Task: estimate the r²SCAN result for YbH₃ (ytterbium trihydride) [No. 225].
Answer: formation energy -0.5 eV atom⁻¹

Q: What does GGA-PBE give for B₅CoV₂ [No. 63]?
A: The volume is 8 Å³/atom.